PBE run on Y2O3 [P-3m1], on the lattice of La2O3 finished: lowest optical phonon at the zone centre (negative if imaginary) = -92.38 cm⁻¹, mean electronic relative permittivity = 4.459, long-wavelength refractive index (mean over directions) = 2.112, birefringence (extraordinary less ordinary index) = -0.013; vs measured: unstrained Y2O3 (Ia-3): electronic permittivity 3.64, refractive index 1.92 (at 589 nm)
modified Tersoff (force field) run on hexagonal diamond Si [P63/mmc], +0.5% uniaxial strain along [1-100] finished: lowest optical phonon at the zone centre (negative if imaginary) = 190.7 cm⁻¹
SevenNet-l3i5 (machine-learned potential) run on N2NbRu [No. 123] finished: lowest optical phonon at the zone centre (negative if imaginary) = -238.0 cm⁻¹
EAM (force field) run on MoW [No. 65], (010) biaxial strain, ε_∥ = +4.5%, ε_⊥ = 0 finished: lowest optical phonon at the zone centre (negative if imaginary) = 132.8 cm⁻¹